Calculated properties

compound & space group & method & incompressibility [GPa] \\
\hline
Mn$_5$Mo$_3$ & No. 123 & PET-OMat-S (machine-learned potential) & 167 \\